Computed values

r2SCAN meta-GGA predicts that VMo3Ga2C2 (space group P3m1) has a unit-cell parameter a of 3.017 Å and a length of lattice vector c of 13.04 Å.
r2SCAN+D3(BJ) gives S-site Sb (site 4 of 5) in ordered SnS1.25Te0.75 (space group P3m1) (substituted fraction x = 1/15) a unit-cell parameter a of 3.856 Å, a length of lattice vector c of 24.52 Å, an average nearest-neighbor distance at the 3-coordinate dopant site of 2.892 Å and a volumetric strain based on volume per atom of 0.300 %.